Calculated properties

r2SCAN+rVV10 with HSE06 band edges gives Si3N4(10-10) [P31c] with a ZnGeN2(010) [Pna21] overlayer a band offset VBM(ZnGeN2) − VBM(Si3N4) of -0.358 eV and a band offset CBM(ZnGeN2) − CBM(Si3N4) of -3.24 eV.

r2SCAN+rVV10 with HSE06 band edges gives CsCuO(010) [Cmcm] with a BaF2(111) [Fm-3m] overlayer, fit 4 a band offset VBM(BaF2) − VBM(CsCuO) of -5.14 eV and a band offset CBM(BaF2) − CBM(CsCuO) of 1.51 eV.

r2SCAN+rVV10 with HSE06 band edges gives LaGaO3(001) [Pnma] with a PrAlO3(10-14) [R-3c] overlayer (remark: 4f levels left out) a band offset VBM(PrAlO3) − VBM(LaGaO3) of -0.0607 eV and a band offset CBM(PrAlO3) − CBM(LaGaO3) of -0.121 eV.

r2SCAN+rVV10 with HSE06 band edges predicts that Ca2SnO4(101) [Pbam] with a ZnF2(110) [P42/mnm] overlayer has a band offset VBM(ZnF2) − VBM(Ca2SnO4) of -2.77 eV and a band offset CBM(ZnF2) − CBM(Ca2SnO4) of -1.10 eV.

r2SCAN+rVV10 with HSE06 band edges gives CaSnO3(01-12) [R-3] with a NaBr(110) [Fm-3m] overlayer a band offset VBM(NaBr) − VBM(CaSnO3) of 0.493 eV and a band offset CBM(NaBr) − CBM(CaSnO3) of 1.03 eV.

r2SCAN+rVV10 with HSE06 band edges predicts that Fm-3m SrCl2(111) on Pmc21 ScAlN2(010) [wurtzite (10-10)], fit 3 has a band offset VBM(SrCl2) − VBM(ScAlN2) of -1.99 eV and a band offset CBM(SrCl2) − CBM(ScAlN2) of 0.447 eV.

r2SCAN+rVV10 with HSE06 band edges predicts that GaAs(100) [F-43m] with a SrTiO3(100) [Pm-3m] overlayer, fit 2 has a band offset VBM(SrTiO3) − VBM(GaAs) of -2.67 eV and a band offset CBM(SrTiO3) − CBM(GaAs) of -0.643 eV. In the lab, the interface of GaAs with SrTiO3 shows a valence band offset of 2.5 eV (GaAs's edge is the higher, film, oxide grown by MBE, XPS) and a conduction band offset of 0.6 eV (in size, MBE film, XPS).

r2SCAN+rVV10 with HSE06 band edges gives CuInSe2(110) [I-42d] with a NaBr(100) [Fm-3m] overlayer, fit 3 a band offset VBM(NaBr) − VBM(CuInSe2) of -2.10 eV and a band offset CBM(NaBr) − CBM(CuInSe2) of 2.49 eV.

r2SCAN+rVV10 with HSE06 band edges gives Rh2O3(100) [Pbcn] with a LiBr(100) [Fm-3m] overlayer a band offset VBM(LiBr) − VBM(Rh2O3) of -1.59 eV and a band offset CBM(LiBr) − CBM(Rh2O3) of 1.98 eV.

r2SCAN+rVV10 with HSE06 band edges predicts that Pnma SrY2O4(001) on P-4m2 AlInP2(100) [zincblende (110)] has a band offset VBM(SrY2O4) − VBM(AlInP2) of -2.04 eV and a band offset CBM(SrY2O4) − CBM(AlInP2) of 1.07 eV.

r2SCAN+rVV10 with HSE06 band edges gives KHgF3(100) [Pm-3m] with a NaI(100) [Fm-3m] overlayer, fit 4 a band offset VBM(NaI) − VBM(KHgF3) of 0.104 eV and a band offset CBM(NaI) − CBM(KHgF3) of 2.41 eV.

r2SCAN+rVV10 with HSE06 band edges predicts that Ba2ZrS4(001) [I4/mmm] with a SnO2(100) [P42/mnm] overlayer has a band offset VBM(SnO2) − VBM(Ba2ZrS4) of -1.51 eV and a band offset CBM(SnO2) − CBM(Ba2ZrS4) of -0.0168 eV.

r2SCAN+rVV10 with HSE06 band edges predicts that SrTiO3(110) [Pm-3m] with a BaTiO3(11-20) [R3m] overlayer has a band offset VBM(BaTiO3) − VBM(SrTiO3) of -0.180 eV and a band offset CBM(BaTiO3) − CBM(SrTiO3) of 0.151 eV. In the lab, the interface of SrTiO3 with BaTiO3 shows a valence band offset of 0 eV (in size).

r2SCAN+rVV10 with HSE06 band edges predicts that F-43m CdSe(110) on P21/c SrBiO3(010), fit 2 has a band offset VBM(CdSe) − VBM(SrBiO3) of 0.626 eV and a band offset CBM(CdSe) − CBM(SrBiO3) of 0.926 eV.

r2SCAN+rVV10 with HSE06 band edges gives Sr2Nb2O7(010) [Cmc21] with a HgCdTe2(100) [P-4m2] [zincblende (110)] overlayer a band offset VBM(HgCdTe2) − VBM(Sr2Nb2O7) of 2.35 eV and a band offset CBM(HgCdTe2) − CBM(Sr2Nb2O7) of -1.27 eV.

r2SCAN+rVV10 with HSE06 band edges predicts that KF(100) [Fm-3m] with a MgF2(100) [P42/mnm] overlayer has a band offset VBM(MgF2) − VBM(KF) of -0.981 eV and a band offset CBM(MgF2) − CBM(KF) of 0.251 eV.

r2SCAN+rVV10 with HSE06 band edges gives BaZnOS(010) [Cmcm] with a NaBr(100) [Fm-3m] overlayer a band offset VBM(NaBr) − VBM(BaZnOS) of -1.30 eV and a band offset CBM(NaBr) − CBM(BaZnOS) of 0.660 eV.

r2SCAN+rVV10 with HSE06 band edges gives LaSeF(10-10) [P63/mmc] with a Sb2Se3(100) [Pnma] overlayer a band offset VBM(Sb2Se3) − VBM(LaSeF) of -0.104 eV and a band offset CBM(Sb2Se3) − CBM(LaSeF) of -1.21 eV.

r2SCAN+rVV10 with HSE06 band edges gives C(100) [Fd-3m] with a ZrO2(001) [P42/nmc] overlayer a band offset VBM(ZrO2) − VBM(C) of -3.83 eV and a band offset CBM(ZrO2) − CBM(C) of -3.44 eV.

r2SCAN+rVV10 with HSE06 band edges gives ZnP2(001) [P43212] with a CaSO4(010) [Cmcm] overlayer a band offset VBM(CaSO4) − VBM(ZnP2) of -3.58 eV and a band offset CBM(CaSO4) − CBM(ZnP2) of 2.51 eV.

r2SCAN+rVV10 with HSE06 band edges predicts that Fm-3m PbTe(100) on R-3m NaScO2(10-14) has a band offset VBM(PbTe) − VBM(NaScO2) of 2.53 eV and a band offset CBM(PbTe) − CBM(NaScO2) of -2.87 eV.

r2SCAN+rVV10 with HSE06 band edges predicts that Fm-3m CeO2(110) on R3c BiAlO3(11-20) has a band offset VBM(CeO2) − VBM(BiAlO3) of 0.331 eV and a band offset CBM(CeO2) − CBM(BiAlO3) of 0.128 eV.

r2SCAN+rVV10 with HSE06 band edges predicts that MoTe2(0001) [P63/mmc] with a CdTe(111)B [F-43m] overlayer has a band offset VBM(CdTe) − VBM(MoTe2) of 0.324 eV and a band offset CBM(CdTe) − CBM(MoTe2) of 0.407 eV. Experimentally, the interface of MoTe2 with CdTe has a valence band offset of 0.03 eV (MoTe2's edge is the higher, CdTe(111) film on MoTe2(0001), photoemission).

r2SCAN+rVV10 with HSE06 band edges gives Gd2O3(110) [Ia-3] with a MgF2(100) [P42/mnm] overlayer (remark: 4f levels left out) a band offset VBM(MgF2) − VBM(Gd2O3) of -3.67 eV and a band offset CBM(MgF2) − CBM(Gd2O3) of 0.571 eV.